Computed values

Nd3Sc2Al3O12 (space group Ia-3d) by r²SCAN -> B0 166 GPa
InNbO4 (space group P2/c), (010) surface by r²SCAN -> E_surf 0.90 J m⁻²
KLi4Mg2Bi2Sb (space group R3m), temperature: 600, bands: hse06, carriers: electrons, doping: 19 by AMSET without the carriers' screening of phonons (r²SCAN's bands fitted to HSE06's, with spin-orbit coupling) -> n-type Seebeck coefficient S (10¹⁹ cm⁻³, 600 K, AMSET) -422 uV/K, maximum n-type power factor at 600 K (AMSET) 18.7 μW/(cm K²), maximum n-type power factor along the best axis at 600 K (AMSET) 27.4 μW/(cm K²), AMSET n-type PF_best/PF_worst at 600 K and the optimal doping for the best axis 20.1, ZT at optimal n-type doping (T = 600 K, assumed κL) 0.72
TlAuGeTe3 (space group P4/mcc) by r²SCAN -> atomic volume 33.5 Å^3/atom
(001) RbLi3Lu2O5 surface (space group Cmcm) by r²SCAN -> E_surf 0.76 J m⁻²
NiMnF6 (space group R-3), temperature: 300 by Boltzmann equation in PET-OMat, on a structure that the potential relaxed and DFT didn't -> directionally averaged lattice contribution to the thermal conductivity at 300 K (MLFF + BTE) 6.48 W m-1 K-1, lattice thermal conductivity along the most conductive direction at 300 K from the Boltzmann transport equation with a machine-learned potential 8.24 W m-1 K-1, phonon thermal conductivity κph in the direction where it is lowest, from the Boltzmann equation with an ML potential at 300 K 5.60 W m-1 K-1, κL anisotropy (max/min) at 300 K from the phonon BTE with an ML potential 1.47, orientation-averaged phonon thermal conductivity at 300 K excluding phonon-isotope scattering (BTE with MLIP force constants) 6.49 W m-1 K-1, mode-averaged relative phonon linewidth ⟨Γ/ω⟩ (MLFF + BTE, 300 K) 2.40 %
Ba4ScNb3O12 (space group Im-3m) by r²SCAN -> root-mean-square band velocity at EF 4.31 10⁵ m/s, a-axis plasma energy ħω_p 3.05 eV, plasma frequency along the b axis 3.05 eV, ħω_p,c 3.05 eV
Ag8BrCl (space group Amm2) by r²SCAN -> ρ 7.82 g/cm^3, formation energy ΔEcp relative to the most competing phases 55 meV atom⁻¹, E_coh 2.72 eV atom⁻¹, density of states at the Fermi level 0.19 per eV per atom
ZnGaON (space group P3m1) by HSE -> heat of formation -1.04 eV atom⁻¹
Sc4GaO (space group Cmcm) by r²SCAN -> electrical resistivity of a square nanowire 8 nm wide at 300 K (r2SCAN, with any SOC correction) 103.6 μΩ·cm, r2SCAN Drude scattering time τ of electrons at 300 K, including any SOC correction 8.9 fs, phonon-limited resistivity at 77 K from the Ziman formula (r2SCAN, including any spin-orbit correction) 16.55 μΩ·cm, r2SCAN plasma energy including any spin-orbit correction 2.36 eV, temperature coefficient of the phonon-limited resistivity at 300 K (r2SCAN, with any spin-orbit correction) 0.368 % per K, resistivity anisotropy ρ_max/ρ_min 1.85
ScTiB4 (space group Pmmm), (101) surface by r²SCAN -> E_surf 3.10 J m⁻²
GeAsTe3 (space group R-3) by HSE -> heat of formation -0.02 eV atom⁻¹
ZrN (space group P63/mmc) by r²SCAN -> ρ 7.24 g/cm^3, formation energy ΔEcp relative to the most competing phases -91 meV atom⁻¹, density of states at the Fermi level 0.10 per eV per atom; vs lab value: ZrN (fcc, Fm-3m): density 7.09 g/cm³
LiLuMo2O8 (space group I-4) by HSE -> heat of formation -2.39 eV atom⁻¹
Be2SiO4 (space group R-3), temperature: 300, grain: 20 by r²SCAN -> r2SCAN Boltzmann-transport lattice thermal conductivity κl along the best-conducting direction at 300 K 85.05 W m-1 K-1, isotope-pure κph at T = 300 K, averaged over directions (BTE, r2SCAN) 63.69 W m-1 K-1, 4ph scattering rate Γ_4ph normalised by the total rate for heat-carrying modes at 300 K (BTE with r2SCAN force constants) 2.5 %, Λ at κ_cum/κL = 0.5 (r2SCAN phonon BTE, 300 K) 171.5 nm, lattice contribution to the thermal conductivity along a at 300 K (Boltzmann transport, r2SCAN functional) 52.20 W m-1 K-1, lattice thermal conductivity along the b axis at 300 K (BTE, r2SCAN) 52.20 W m-1 K-1
Mg2Si5O12 (space group Pmma) by r²SCAN -> theoretical energy gap 5.70 eV